Relaxed structures from a DFT study of an adatom of Zr on free-standing monolayer 2H-MoSe2

They can include metastable forms and reference structures, such as a clean host or a free molecule. Learned potentials proposed many of the starting structures, and made any amorphous part.

A slab (Mo36Se72Zr, charge -1, net moment 3 μB), relaxed in r2SCAN+rVV10:
109
Lattice="19.822 0 0 -9.911 17.1663 0 0 0 19" pbc="T T F"
Se 13.212 7.626 6.949
Se -0.004 1.897 7.034
Se 3.294 1.901 7.001
Se 6.597 1.906 6.978
Se 9.905 1.905 6.963
Se 13.213 1.904 6.968
Se 16.512 1.904 6.974
Se -1.653 4.769 6.969
Se 1.652 4.755 6.991
Se 4.949 4.757 6.978
Se 8.252 4.762 6.962
Se 11.558 4.764 6.955
Se 14.863 4.764 6.96
Se -3.302 7.631 6.953
Se 0.002 7.626 6.965
Se 3.303 7.626 6.967
Se 6.604 7.624 6.961
Se 9.905 7.625 6.953
Se -4.954 10.49 6.953
Se -1.649 10.492 6.958
Se 1.656 10.492 6.964
Se 4.955 10.492 6.967
Se 8.256 10.487 6.965
Se 11.559 10.487 6.958
Se -6.608 13.349 6.968
Se 9.905 13.344 6.968
Se -3.307 13.357 6.966
Se 0.003 13.355 6.965
Se 3.314 13.357 6.975
Se 6.618 13.357 6.984
Se -8.272 16.215 7.036
Se -4.967 16.22 6.991
Se -1.654 16.212 6.968
Se 1.655 16.212 6.969
Se 4.97 16.218 6.989
Se 8.291 16.227 7.051
Mo 6.616 -0.001 8.632
Mo 9.91 0.002 8.621
Mo 13.21 0.002 8.628
Mo 4.952 2.857 8.645
Mo 8.259 2.859 8.623
Mo 11.556 2.861 8.616
Mo 14.861 2.864 8.626
Mo 18.131 2.878 8.635
Mo -0.005 5.729 8.633
Mo 3.307 5.728 8.631
Mo 6.606 5.722 8.622
Mo 9.908 5.72 8.611
Mo 13.208 5.723 8.608
Mo 16.511 5.732 8.613
Mo -1.652 8.585 8.613
Mo 1.65 8.586 8.62
Mo 4.958 8.581 8.619
Mo 8.257 8.575 8.614
Mo 11.561 8.574 8.607
Mo 14.863 8.581 8.605
Mo -3.303 11.444 8.613
Mo 0.002 11.445 8.617
Mo 3.304 11.446 8.623
Mo 6.607 11.437 8.626
Mo 9.911 11.436 8.623
Mo 13.218 11.433 8.612
Mo -4.955 14.299 8.632
Mo -1.651 14.304 8.621
Mo 1.654 14.304 8.624
Mo 4.961 14.305 8.64
Mo 8.283 14.266 8.649
Mo 11.552 14.258 8.631
Mo 0.031 0.022 8.713
Mo 3.313 0.008 8.67
Mo 16.505 0.034 8.655
Mo 1.663 2.865 8.67
Se 3.316 1.914 10.329
Se 6.618 1.907 10.288
Se 9.911 1.908 10.276
Se 13.203 1.913 10.278
Se 16.495 1.932 10.312
Se -1.673 4.798 10.284
Se 1.658 4.801 10.297
Se 4.961 4.776 10.287
Se 8.262 4.769 10.273
Se 11.56 4.771 10.267
Se 14.855 4.781 10.27
Se -3.309 7.637 10.266
Se -0.005 7.641 10.277
Se 3.304 7.639 10.278
Se 6.609 7.628 10.275
Se 9.912 7.625 10.266
Se 13.212 7.627 10.262
Se -4.953 10.482 10.265
Se -1.653 10.49 10.268
Se 1.65 10.492 10.275
Se 4.953 10.486 10.278
Se 8.26 10.474 10.275
Se 11.567 10.473 10.268
Se -6.597 13.319 10.282
Se -3.298 13.343 10.277
Se 0 13.349 10.276
Se 3.301 13.348 10.283
Se 6.604 13.33 10.294
Se 9.919 13.314 10.31
Se -4.926 16.202 10.298
Se -1.643 16.207 10.281
Se 1.647 16.212 10.279
Se 4.938 16.217 10.294
Se 8.227 16.187 10.343
Se -0.024 2.03 10.386
Se -8.18 16.134 10.372
Zr 0.073 0.047 12.051

A slab (Mo36Se72Zr, charge -1, net moment 5 μB), relaxed in HSE06:
109
Lattice="19.6876 0 0 -9.8438 17.05 0 0 0 19" pbc="T T F"
Se 3.282 1.894 7.04
Se 6.558 1.893 7.021
Se 9.844 1.893 7.011
Se 13.131 1.893 7.021
Se 16.407 1.894 7.04
Se -1.638 4.728 7.034
Se 1.639 4.728 7.034
Se 4.919 4.732 7.021
Se 8.202 4.735 7.009
Se 11.487 4.735 7.009
Se 14.77 4.732 7.021
Se -3.278 7.578 7.013
Se 0.001 7.571 7.02
Se 3.279 7.579 7.013
Se 6.562 7.578 7.011
Se 9.844 7.579 7.009
Se 13.127 7.578 7.011
Se -4.919 10.421 7.013
Se -1.639 10.42 7.013
Se 1.641 10.42 7.013
Se 4.921 10.421 7.013
Se 8.206 10.424 7.021
Se 11.483 10.424 7.021
Se -6.568 13.267 7.034
Se -3.286 13.264 7.021
Se 0.001 13.26 7.013
Se 3.287 13.264 7.021
Se 6.569 13.267 7.034
Se 9.845 13.261 7.04
Se -4.93 16.105 7.035
Se -1.641 16.1 7.013
Se 1.642 16.1 7.013
Se 4.931 16.105 7.034
Se 0.001 1.873 7.104
Se -8.221 16.113 7.105
Se 8.223 16.114 7.105
Mo 3.313 0.026 8.702
Mo 16.375 0.027 8.701
Mo 4.928 2.844 8.68
Mo 8.207 2.842 8.661
Mo 11.482 2.842 8.661
Mo 14.761 2.844 8.68
Mo 1.68 2.856 8.701
Mo 18.009 2.855 8.702
Mo -3.284 5.695 8.669
Mo 0.001 5.689 8.684
Mo 3.285 5.695 8.669
Mo 6.565 5.685 8.661
Mo 9.844 5.683 8.657
Mo 13.123 5.685 8.661
Mo -4.919 8.526 8.661
Mo -1.64 8.528 8.664
Mo 1.641 8.528 8.664
Mo 4.921 8.526 8.661
Mo 8.203 8.522 8.661
Mo 11.486 8.522 8.661
Mo -6.553 11.358 8.669
Mo -3.277 11.365 8.664
Mo 0.001 11.367 8.662
Mo 3.279 11.365 8.664
Mo 6.555 11.358 8.669
Mo 9.845 11.36 8.68
Mo -4.917 14.205 8.684
Mo -1.637 14.206 8.664
Mo 1.638 14.206 8.664
Mo 4.918 14.205 8.684
Mo 8.211 14.167 8.701
Mo 11.478 14.167 8.701
Mo -3.269 17.046 8.67
Mo 0.001 17.048 8.661
Mo 3.27 17.046 8.669
Mo 0.002 0 8.758
Se 6.576 1.895 10.318
Se 9.844 1.894 10.31
Se 13.113 1.895 10.318
Se 4.93 4.747 10.318
Se 8.206 4.737 10.308
Se 11.482 4.737 10.308
Se 14.759 4.747 10.318
Se -1.655 4.765 10.334
Se 1.656 4.765 10.334
Se -3.282 7.587 10.316
Se 0.001 7.589 10.32
Se 3.283 7.587 10.316
Se 6.563 7.578 10.309
Se 9.844 7.575 10.308
Se 13.126 7.578 10.309
Se -4.914 10.413 10.316
Se -1.638 10.421 10.314
Se 1.639 10.421 10.314
Se 4.915 10.413 10.316
Se 8.198 10.407 10.318
Se 11.491 10.407 10.318
Se -6.544 13.233 10.335
Se 6.546 13.233 10.334
Se -3.271 13.255 10.32
Se 0.001 13.258 10.314
Se 3.272 13.255 10.32
Se -4.889 16.101 10.335
Se -1.631 16.099 10.316
Se 1.632 16.099 10.316
Se 4.89 16.101 10.334
Se 3.305 1.908 10.36
Se 16.383 1.908 10.36
Se 9.844 13.234 10.36
Se 0 2.035 10.482
Se -8.081 16.032 10.481
Se 8.083 16.033 10.481
Zr 0 0 11.991

A slab (Mo36Se72Zr, charge -1, net moment 1 μB), relaxed in HSE06:
109
Lattice="19.6876 0 0 -9.8438 17.05 0 0 0 19" pbc="T T F"
Se 9.833 1.897 7.286
Se 13.143 1.887 7.279
Se 8.196 4.735 7.311
Se 11.484 4.736 7.28
Se 14.781 4.724 7.279
Se -1.623 4.788 7.291
Se -3.283 7.605 7.267
Se 0.015 7.589 7.297
Se 3.293 7.573 7.321
Se 6.569 7.573 7.326
Se 9.84 7.584 7.311
Se 13.117 7.585 7.285
Se -4.939 10.445 7.299
Se -1.65 10.436 7.279
Se 1.642 10.419 7.288
Se 4.932 10.411 7.321
Se 3.28 13.243 7.298
Se -3.323 13.285 7.332
Se -0.019 13.262 7.28
Se -1.672 16.105 7.3
Se 1.617 16.091 7.269
Se 4.887 16.062 7.293
Se 6.535 1.901 7.358
Se 16.464 1.861 7.365
Se 0.064 1.99 7.42
Se 1.671 4.736 7.379
Se 4.919 4.711 7.367
Se 8.223 10.434 7.366
Se 11.465 10.439 7.357
Se 6.578 13.235 7.379
Se 8.154 16 7.422
Se 3.268 1.84 7.505
Se -6.623 13.316 7.456
Se 9.884 13.298 7.503
Se -5.001 16.128 7.457
Se -8.399 16.215 7.847
Mo 11.492 2.836 8.923
Mo 14.77 2.839 8.941
Mo -3.288 5.727 8.925
Mo 9.851 5.679 8.946
Mo 13.134 5.679 8.923
Mo -4.919 8.533 8.928
Mo -1.641 8.545 8.928
Mo -0.005 11.37 8.931
Mo 1.623 14.199 8.929
Mo -0.006 17.044 8.929
Mo 3.241 17.034 8.927
Mo 6.597 0.001 9.003
Mo 8.217 2.844 8.964
Mo -1.607 2.976 8.996
Mo 0 5.733 8.979
Mo 3.298 5.718 9.006
Mo 6.575 5.686 8.981
Mo 1.643 8.543 8.952
Mo 4.923 8.524 8.971
Mo 8.207 8.513 8.981
Mo 11.489 8.511 8.963
Mo -6.546 11.336 9.002
Mo 6.541 11.335 9.006
Mo -3.278 11.367 8.95
Mo 3.267 11.355 8.952
Mo -1.639 14.206 8.951
Mo 4.881 14.184 8.98
Mo 6.465 16.954 8.998
Mo 19.21 0.278 9.138
Mo 1.701 2.93 9.111
Mo 4.946 2.852 9.061
Mo 9.847 11.34 9.06
Mo 8.158 14.11 9.111
Mo -4.9 14.195 9.062
Mo 3.352 0.01 9.235
Mo 11.511 14.14 9.234
Se 9.872 1.887 10.584
Se 13.125 1.889 10.573
Se 16.408 1.894 10.589
Se 8.231 4.736 10.612
Se 11.504 4.725 10.576
Se 14.771 4.739 10.573
Se -1.682 4.859 10.629
Se -3.285 7.606 10.578
Se -0.01 7.631 10.604
Se 3.279 7.621 10.629
Se 6.566 7.576 10.626
Se 9.858 7.553 10.612
Se 13.146 7.557 10.583
Se -4.886 10.381 10.611
Se -1.633 10.422 10.586
Se 1.622 10.43 10.598
Se 4.884 10.4 10.629
Se -3.224 13.227 10.638
Se 3.231 13.243 10.605
Se 0.002 13.254 10.587
Se -1.59 16.091 10.612
Se 1.615 16.093 10.579
Se 4.797 16.078 10.63
Se 6.628 1.901 10.658
Se 4.951 4.78 10.664
Se 1.656 4.87 10.687
Se 8.18 10.371 10.663
Se 11.511 10.359 10.657
Se -6.454 13.116 10.734
Se 6.455 13.18 10.688
Se -4.743 16.08 10.735
Se 3.34 1.965 10.783
Se -0.019 2.246 10.846
Se 9.813 13.173 10.782
Se 7.894 15.944 10.846
Se -7.612 15.759 11.246
Zr -9.675 16.956 11.733

A slab (Mo36Se72Zr, charge -2, net moment 2 μB), relaxed in r2SCAN+rVV10:
109
Lattice="19.822 0 0 -9.911 17.1663 0 0 0 19" pbc="T T F"
Se 6.603 1.889 7.137
Se 9.918 1.89 7.138
Se 4.945 4.762 7.124
Se 8.26 4.761 7.108
Se 11.574 4.762 7.126
Se 3.287 7.634 7.138
Se 6.601 7.633 7.109
Se 9.918 7.633 7.11
Se 13.233 7.633 7.14
Se 4.945 10.505 7.139
Se 8.26 10.502 7.127
Se 11.574 10.505 7.141
Se 3.286 1.893 7.188
Se 13.238 1.897 7.195
Se 1.632 4.762 7.186
Se 14.885 4.761 7.189
Se -3.288 7.603 7.181
Se -0.015 7.604 7.178
Se -4.948 10.495 7.158
Se -1.651 10.484 7.168
Se 1.645 10.495 7.157
Se -6.623 13.377 7.181
Se -3.31 13.355 7.168
Se 0.008 13.356 7.168
Se 3.32 13.377 7.18
Se 6.61 13.375 7.197
Se 9.911 13.373 7.194
Se -4.985 16.212 7.177
Se -1.651 16.204 7.156
Se 1.683 16.213 7.179
Se -0.009 1.903 7.3
Se 16.529 1.903 7.306
Se -1.652 4.65 7.323
Se 8.26 16.226 7.313
Se -8.362 16.27 7.323
Se 5.058 16.27 7.322
Mo 4.973 2.867 8.799
Mo 8.261 2.86 8.777
Mo 11.545 2.868 8.802
Mo 3.318 5.733 8.8
Mo 6.611 5.723 8.764
Mo 9.907 5.724 8.765
Mo 13.2 5.732 8.803
Mo -4.947 8.587 8.814
Mo -1.65 8.585 8.836
Mo 1.644 8.588 8.813
Mo 4.956 8.585 8.778
Mo 8.259 8.578 8.766
Mo 11.565 8.585 8.779
Mo -6.6 11.448 8.815
Mo -3.302 11.445 8.82
Mo -0.001 11.445 8.819
Mo 3.297 11.447 8.814
Mo 6.605 11.424 8.804
Mo 9.913 11.425 8.805
Mo -4.953 14.307 8.836
Mo -1.651 14.303 8.819
Mo 1.653 14.307 8.836
Mo -3.304 17.157 8.812
Mo 0 17.158 8.813
Mo 3.328 0.011 8.871
Mo 13.191 0.011 8.874
Mo 1.709 2.9 8.869
Mo 14.815 2.904 8.88
Mo 0.027 5.736 8.871
Mo 16.488 5.734 8.873
Mo 8.265 14.24 8.886
Mo 4.956 14.276 8.875
Mo 11.56 14.274 8.875
Mo 16.65 0.08 9.006
Mo 19.688 0.086 9.007
Mo 18.174 2.695 9.007
Se 6.627 1.915 10.449
Se 4.983 4.783 10.443
Se 8.259 4.775 10.423
Se 11.534 4.784 10.446
Se 3.32 7.642 10.45
Se 6.613 7.624 10.423
Se 9.905 7.625 10.423
Se 8.259 10.455 10.449
Se 3.383 1.925 10.506
Se 9.892 1.914 10.451
Se 13.135 1.926 10.508
Se -1.651 4.764 10.525
Se 1.709 4.83 10.509
Se 14.808 4.834 10.516
Se 13.199 7.643 10.452
Se -3.309 7.653 10.503
Se 0.007 7.653 10.503
Se -4.955 10.49 10.473
Se -1.651 10.498 10.482
Se 1.652 10.489 10.472
Se 4.952 10.469 10.453
Se 11.567 10.469 10.453
Se -6.588 13.334 10.504
Se -3.296 13.348 10.481
Se -0.006 13.348 10.481
Se 3.285 13.332 10.505
Se 6.582 13.271 10.513
Se 9.939 13.268 10.516
Se -8.261 16.214 10.526
Se -4.93 16.207 10.503
Se -1.652 16.213 10.471
Se 1.626 16.206 10.504
Se 4.957 16.213 10.527
Se 0.267 2.058 10.862
Se 16.246 2.06 10.86
Se 8.258 15.893 10.866
Zr 18.165 0.947 11.891

A slab (Mo36Se72Zr, charge -2, net moment 4 μB), relaxed in r2SCAN+rVV10:
109
Lattice="19.822 0 0 -9.911 17.1663 0 0 0 19" pbc="T T F"
Se 6.602 1.888 7.13
Se 9.91 1.887 7.132
Se 4.946 4.76 7.117
Se 8.26 4.76 7.102
Se 11.574 4.762 7.129
Se 3.288 7.631 7.128
Se 6.602 7.633 7.1
Se 9.919 7.633 7.102
Se 13.232 7.642 7.132
Se 1.646 10.495 7.149
Se 4.947 10.504 7.128
Se 8.262 10.502 7.118
Se 11.578 10.504 7.131
Se 3.291 1.891 7.186
Se 13.213 1.886 7.175
Se 1.633 4.765 7.178
Se 14.883 4.783 7.174
Se -3.29 7.61 7.18
Se -0.015 7.598 7.179
Se -4.946 10.498 7.151
Se -1.65 10.485 7.161
Se -6.619 13.375 7.173
Se -3.31 13.356 7.162
Se 0.007 13.354 7.162
Se 3.325 13.381 7.181
Se 6.604 13.371 7.18
Se 9.921 13.367 7.185
Se -4.984 16.211 7.173
Se -1.654 16.202 7.15
Se 1.677 16.211 7.181
Se 0.002 1.897 7.305
Se -1.66 4.667 7.318
Se 8.272 16.222 7.321
Se -8.35 16.262 7.319
Se 5.039 16.269 7.318
Se 16.541 1.896 7.401
Mo 4.977 2.866 8.793
Mo 8.255 2.86 8.771
Mo 11.539 2.855 8.798
Mo 3.319 5.732 8.793
Mo 6.612 5.723 8.755
Mo 9.904 5.726 8.758
Mo 13.208 5.747 8.798
Mo -4.948 8.595 8.809
Mo -1.651 8.589 8.83
Mo 1.651 8.585 8.803
Mo 4.955 8.584 8.767
Mo 8.26 8.578 8.756
Mo 11.562 8.588 8.771
Mo -6.598 11.45 8.807
Mo -3.299 11.447 8.813
Mo 0 11.445 8.812
Mo 3.302 11.444 8.804
Mo 6.607 11.426 8.793
Mo 9.918 11.422 8.794
Mo -4.955 14.305 8.83
Mo -1.652 14.301 8.813
Mo 1.647 14.302 8.831
Mo -3.305 17.157 8.806
Mo -0.007 17.155 8.808
Mo 3.331 0.004 8.871
Mo 13.178 0.019 8.878
Mo 1.709 2.905 8.859
Mo 14.729 2.945 8.867
Mo 0.025 5.726 8.872
Mo 16.482 5.747 8.876
Mo 8.258 14.226 8.862
Mo 4.967 14.282 8.874
Mo 11.572 14.273 8.872
Mo 19.728 0.071 9.015
Mo -1.564 2.772 9.042
Mo 6.716 17.143 9.046
Se 6.626 1.914 10.444
Se 9.882 1.913 10.446
Se 4.986 4.784 10.435
Se 8.258 4.776 10.414
Se 11.532 4.786 10.433
Se 3.323 7.641 10.441
Se 6.613 7.625 10.411
Se 9.904 7.626 10.414
Se 13.195 7.653 10.446
Se 4.955 10.467 10.441
Se 8.261 10.455 10.435
Se 11.568 10.47 10.445
Se 3.386 1.928 10.495
Se 13.113 1.926 10.52
Se 1.717 4.83 10.508
Se 14.799 4.851 10.521
Se -3.311 7.669 10.499
Se 0.013 7.653 10.491
Se -4.954 10.495 10.466
Se -1.649 10.501 10.475
Se 1.656 10.488 10.46
Se -6.581 13.329 10.499
Se -3.296 13.348 10.475
Se -0.008 13.344 10.475
Se 3.29 13.328 10.492
Se 6.59 13.264 10.509
Se 9.937 13.266 10.5
Se -8.238 16.2 10.534
Se -4.925 16.203 10.498
Se -1.656 16.211 10.465
Se 1.614 16.201 10.499
Se -1.655 4.814 10.555
Se 4.912 16.191 10.56
Se 16.283 2.046 10.707
Se 0.258 2.061 10.836
Se 8.253 15.908 10.833
Zr 18.147 0.96 11.9

A slab (Mo36Se72Zr, charge -2, net moment 2 μB), relaxed in r2SCAN+rVV10:
109
Lattice="19.822 0 0 -9.911 17.1663 0 0 0 19" pbc="T T F"
Se 13.225 1.902 7.24
Se 11.553 4.771 7.244
Se 14.875 4.761 7.239
Se 13.202 7.641 7.249
Se -3.305 7.659 7.226
Se -1.653 10.504 7.241
Se -0.009 13.35 7.243
Se 1.632 16.2 7.231
Se 6.57 1.907 7.328
Se 9.893 1.91 7.253
Se 16.562 1.884 7.313
Se 4.944 4.732 7.338
Se -1.642 4.816 7.251
Se 1.675 4.759 7.342
Se 8.243 4.766 7.281
Se 0.018 7.637 7.259
Se 3.317 7.622 7.287
Se 6.611 7.624 7.296
Se 9.903 7.639 7.279
Se -4.967 10.516 7.26
Se 1.661 10.489 7.252
Se 4.971 10.485 7.288
Se 8.281 10.511 7.337
Se 11.545 10.515 7.324
Se 3.313 13.337 7.264
Se 6.63 13.336 7.342
Se -3.334 13.37 7.294
Se -1.678 16.211 7.264
Se 4.932 16.183 7.258
Se 0.045 2 7.363
Se -6.653 13.403 7.417
Se 8.223 16.128 7.387
Se -5.023 16.225 7.417
Se 3.275 1.837 7.476
Se 9.957 13.395 7.469
Se -8.446 16.315 7.824
Mo 8.263 2.86 8.939
Mo 11.565 2.858 8.893
Mo 14.868 2.86 8.904
Mo 9.911 5.72 8.92
Mo 13.217 5.721 8.891
Mo -3.315 5.77 8.89
Mo -0.008 5.764 8.945
Mo -4.95 8.591 8.895
Mo -1.65 8.6 8.895
Mo 1.657 8.6 8.922
Mo 4.956 8.583 8.946
Mo 11.565 8.574 8.936
Mo -3.292 11.439 8.918
Mo 0.002 11.445 8.9
Mo 3.295 11.433 8.924
Mo -1.641 14.298 8.92
Mo 1.641 14.297 8.899
Mo -0.001 17.157 8.899
Mo 3.264 17.154 8.895
Mo 4.965 2.859 9.039
Mo -1.625 2.986 8.958
Mo 6.611 5.721 8.957
Mo 3.312 5.752 8.976
Mo 8.261 8.574 8.956
Mo -6.582 11.412 8.972
Mo 6.587 11.425 8.979
Mo 9.918 11.425 9.036
Mo -4.921 14.285 9.033
Mo 4.925 14.293 8.951
Mo 6.524 17.088 8.964
Mo -3.264 17.159 8.976
Mo 19.365 0.292 9.107
Mo 1.671 2.929 9.074
Mo 8.222 14.225 9.077
Mo -8.212 14.225 9.208
Mo -6.519 17.145 9.21
Se 13.213 1.906 10.547
Se 14.868 4.773 10.544
Se 6.662 1.906 10.639
Se 9.936 1.899 10.56
Se 16.511 1.918 10.569
Se 4.971 4.803 10.643
Se 8.28 4.766 10.592
Se 11.578 4.759 10.552
Se -1.701 4.883 10.598
Se 6.607 7.627 10.607
Se 9.923 7.609 10.592
Se 13.234 7.611 10.558
Se -3.306 7.656 10.552
Se -0.01 7.676 10.577
Se 3.298 7.668 10.607
Se -4.912 10.449 10.587
Se 11.593 10.436 10.635
Se -1.638 10.488 10.561
Se 1.638 10.5 10.575
Se 4.922 10.475 10.608
Se 8.237 10.452 10.643
Se -3.234 13.31 10.614
Se 0.011 13.342 10.563
Se 3.264 13.339 10.58
Se -1.594 16.195 10.59
Se 1.633 16.202 10.556
Se 4.844 16.202 10.603
Se 1.654 4.885 10.655
Se -6.483 13.199 10.716
Se 6.512 13.288 10.665
Se -4.763 16.176 10.719
Se 3.331 1.959 10.761
Se -0.04 2.237 10.832
Se 9.883 13.28 10.764
Se 7.975 16.079 10.827
Se -7.658 15.858 11.232
Zr -9.725 17.068 11.774

A slab (Mo36Se72Zr, charge -2, net moment 6 μB), relaxed in r2SCAN+rVV10:
109
Lattice="19.822 0 0 -9.911 17.1663 0 0 0 19" pbc="T T F"
Se 3.302 1.904 7.002
Se 6.602 1.905 6.985
Se 9.911 1.905 6.975
Se 13.222 1.905 6.985
Se 16.523 1.906 7.002
Se -1.649 4.76 6.999
Se 1.65 4.76 7
Se 4.951 4.763 6.985
Se 8.257 4.766 6.974
Se 11.566 4.767 6.974
Se 14.871 4.763 6.985
Se -3.3 7.629 6.98
Se 0 7.622 6.987
Se 3.301 7.628 6.98
Se 6.607 7.63 6.975
Se 9.911 7.632 6.974
Se 13.217 7.629 6.975
Se -4.954 10.493 6.98
Se -1.651 10.49 6.98
Se 1.652 10.49 6.98
Se 4.955 10.493 6.98
Se 8.261 10.496 6.985
Se 11.562 10.497 6.985
Se -6.613 13.357 7
Se -3.309 13.355 6.987
Se 0 13.351 6.98
Se 3.31 13.354 6.987
Se 6.614 13.357 6.999
Se 9.91 13.355 7.002
Se -4.963 16.215 6.999
Se -1.653 16.209 6.98
Se 1.655 16.21 6.98
Se 4.964 16.214 7
Se 0 1.89 7.068
Se -8.274 16.221 7.069
Se 8.275 16.221 7.069
Mo 9.911 -0.001 8.632
Mo 4.958 2.862 8.649
Mo 8.262 2.86 8.631
Mo 11.561 2.86 8.631
Mo 14.865 2.862 8.649
Mo -3.306 5.73 8.641
Mo 3.307 5.73 8.641
Mo 6.609 5.723 8.631
Mo 9.911 5.722 8.626
Mo 13.214 5.723 8.631
Mo -4.954 8.583 8.632
Mo -1.65 8.586 8.636
Mo 1.65 8.585 8.637
Mo 4.956 8.583 8.632
Mo 8.259 8.581 8.631
Mo 11.565 8.581 8.631
Mo -6.601 11.438 8.641
Mo -3.3 11.444 8.637
Mo 0.001 11.444 8.635
Mo 3.301 11.443 8.637
Mo 6.602 11.437 8.641
Mo 9.911 11.441 8.649
Mo -1.649 14.302 8.637
Mo 1.651 14.302 8.637
Mo -3.295 17.164 8.641
Mo 3.296 17.164 8.641
Mo 0 0.002 8.725
Mo 3.333 0.02 8.672
Mo 16.492 0.023 8.672
Mo 1.685 2.872 8.672
Mo 18.139 2.875 8.672
Mo -0.001 5.726 8.654
Mo -4.951 14.304 8.654
Mo 4.954 14.301 8.654
Mo 8.264 14.27 8.672
Mo 11.557 14.27 8.672
Se 3.324 1.917 10.337
Se 6.619 1.909 10.295
Se 9.911 1.908 10.285
Se 13.205 1.909 10.295
Se 16.5 1.919 10.337
Se -1.666 4.795 10.313
Se 1.666 4.794 10.312
Se 4.963 4.776 10.295
Se 8.262 4.769 10.283
Se 11.562 4.769 10.283
Se 14.859 4.777 10.295
Se -3.304 7.638 10.292
Se 0 7.639 10.297
Se 3.306 7.637 10.292
Se 6.609 7.629 10.285
Se 9.911 7.627 10.283
Se 13.215 7.628 10.285
Se -4.949 10.485 10.292
Se -1.649 10.491 10.292
Se 1.651 10.491 10.292
Se 4.949 10.484 10.292
Se 8.256 10.479 10.295
Se 11.567 10.48 10.295
Se -6.591 13.327 10.312
Se -3.294 13.347 10.297
Se 0 13.349 10.292
Se 3.296 13.346 10.297
Se 6.592 13.325 10.314
Se 9.911 13.329 10.337
Se -4.925 16.211 10.314
Se -1.643 16.209 10.292
Se 1.645 16.21 10.292
Se 4.927 16.211 10.312
Se 0 2.021 10.44
Se -8.161 16.156 10.438
Se 8.163 16.155 10.438
Zr 0.001 -0.001 12.026

A slab (Mo36Se72Zr, charge -2, net moment 4 μB), relaxed in HSE06:
109
Lattice="19.6876 0 0 -9.8438 17.05 0 0 0 19" pbc="T T F"
Se 3.279 1.893 7.014
Se 6.555 1.893 6.999
Se 9.844 1.893 6.988
Se 13.134 1.894 6.999
Se 16.411 1.892 7.014
Se -1.638 4.726 7.01
Se 1.639 4.726 7.01
Se 4.917 4.729 6.999
Se 8.202 4.735 6.987
Se 11.486 4.735 6.987
Se 14.771 4.729 6.998
Se -3.28 7.577 6.991
Se 0 7.567 7
Se 3.281 7.577 6.991
Se 6.562 7.578 6.988
Se 9.844 7.579 6.987
Se 13.127 7.578 6.988
Se -4.922 10.421 6.992
Se -1.64 10.419 6.992
Se 1.641 10.419 6.992
Se 4.923 10.42 6.992
Se 8.207 10.427 6.999
Se 11.481 10.427 6.999
Se -6.571 13.269 7.01
Se -3.291 13.266 7
Se 0 13.261 6.993
Se 3.29 13.266 7
Se 6.57 13.268 7.01
Se 9.844 13.265 7.014
Se -4.932 16.106 7.01
Se -1.642 16.103 6.992
Se 1.642 16.103 6.992
Se 4.932 16.105 7.01
Se 0.001 1.879 7.07
Se -8.219 16.112 7.073
Se 8.217 16.11 7.071
Mo 9.844 0.001 8.636
Mo 8.206 2.842 8.636
Mo 11.482 2.842 8.636
Mo -3.282 5.69 8.645
Mo 3.282 5.69 8.645
Mo 6.565 5.685 8.636
Mo 9.844 5.683 8.632
Mo 13.124 5.685 8.636
Mo -4.922 8.525 8.636
Mo -1.641 8.525 8.64
Mo 1.641 8.525 8.64
Mo 4.923 8.525 8.636
Mo 8.203 8.522 8.636
Mo 11.486 8.523 8.636
Mo -6.557 11.363 8.645
Mo -3.281 11.366 8.64
Mo 0 11.367 8.638
Mo 3.282 11.366 8.64
Mo 6.557 11.363 8.645
Mo -1.641 14.209 8.64
Mo 1.641 14.209 8.64
Mo -3.275 17.047 8.645
Mo 3.275 17.047 8.645
Mo -0.003 0.002 8.714
Mo 3.306 0.026 8.676
Mo 16.382 0.023 8.675
Mo 4.921 2.841 8.655
Mo 14.767 2.841 8.654
Mo 1.675 2.851 8.675
Mo 18.015 2.85 8.675
Mo 0.001 5.682 8.658
Mo 9.844 11.368 8.655
Mo -4.923 14.209 8.659
Mo 4.923 14.209 8.658
Mo 8.212 14.174 8.675
Mo 11.475 14.175 8.676
Se 3.3 1.905 10.334
Se 6.572 1.896 10.291
Se 9.844 1.895 10.282
Se 13.116 1.896 10.29
Se 16.389 1.904 10.333
Se 4.929 4.743 10.29
Se 8.206 4.738 10.28
Se 11.482 4.738 10.28
Se 14.76 4.743 10.29
Se -1.653 4.759 10.308
Se 1.654 4.76 10.309
Se -3.284 7.585 10.288
Se 0 7.584 10.291
Se 3.285 7.585 10.288
Se 6.563 7.578 10.282
Se 9.844 7.575 10.28
Se 13.125 7.578 10.282
Se -4.917 10.413 10.288
Se -1.639 10.42 10.286
Se 1.639 10.42 10.286
Se 4.917 10.413 10.288
Se 8.201 10.41 10.29
Se 11.488 10.41 10.29
Se -6.549 13.238 10.309
Se 6.549 13.238 10.309
Se 9.844 13.24 10.333
Se -3.276 13.258 10.292
Se 0 13.259 10.286
Se 3.276 13.258 10.291
Se -4.895 16.103 10.309
Se -1.633 16.102 10.288
Se 1.633 16.102 10.288
Se 4.895 16.102 10.309
Se 0 2.015 10.439
Se -8.098 16.042 10.442
Se 8.102 16.044 10.434
Zr 0.002 0 12.013
